Calculated properties

| Compound | Space group | Method | Result |
|---|---|---|---|
| InSeBr | C2/m | r2SCAN+rVV10 | effective electron mass at 12° to the c direction 0.22 m0; electron effective mass along [010] 0.23 m0; electron eff. mass (12° off the (100) normal) 0.25 m0 |
| Pd6AuTe | Fm-3m | r²SCAN | plasma frequency 3.51 eV; rms band velocity at the Fermi level 2.90 ×10⁵ m/s; resistivity–mean free path product (ρλ) 13.0 ×10⁻¹⁶ Ω m² |
| IO$_8$Sc$_2$Y | Cmmm | r²SCAN | DOS effective mass m$_d$* of the conduction band 0.84 m0; effective conduction band density of states (300 K) 1.9e+19 cm^-3; energy separation to the next conduction band 2.74 eV; effective hole mass 1.1 m0; valence band DOS mass 4.9 m0; effective density of states for holes at T = 300 K 2.7e+20 cm^-3 |
| Sc2AlF9 | P-3m1 | r²SCAN | band gap pressure coefficient 58.2 meV/GPa; computed ∂E$_g$/∂(ln V) -6.32 eV; computed V(∂E$_g$^dir/∂V) -6.48 eV; K 109 GPa |